Computed values

BiGeTaO6 [P312], (2-1-12)-oriented surface / r2SCAN / surface energy: 0.8 J/m2
Zr3C2 [P-3m1], (0001) surface / r2SCAN+rVV10 / surface energy: 1.5 J/m2
Sc2Zr3Si3 [P63/mcm], (10-11) surface / r2SCAN / surface energy: 1.9 J/m2
Pt3Au3Zn2Al4 [P-3m1], (11-21)-oriented surface / r2SCAN / surface energy: 1.0 J/m2
InAlOTe2 [Cm], (0 0 1)-oriented surface / r2SCAN+rVV10 / surface energy: 0.1 J/m2
SrLaAlTiO6 [P4bm], (0 0 1)-oriented surface / r2SCAN (remark: may be polar) / surface energy: 1.6 J/m2
Be2GeO4 [R-3], (3-1-21)-oriented surface / r2SCAN / surface energy: 1.5 J/m2
LiFeO2 (lithium iron dioxide) [P6_3mc], (10-10)-oriented surface / r2SCAN (remark: may be polar) / surface energy: 1.8 J/m2
Sc2InSe [P6_3/mmc], (20-21)-oriented surface / r2SCAN / surface energy: 0.8 J/m2
Th3N3BrF2 [R-3m], (0001)-oriented surface / r2SCAN+rVV10 / surface energy: 0.2 J/m2
ScPt2Al [Fm-3m], (331) surface / r2SCAN / surface energy: 1.4 J/m2
Cs2AuH2 [P4/mnc], (1 0 1)-oriented surface / r2SCAN+rVV10 (remark: perhaps lowered by a distortion) / surface energy: 0.2 J/m2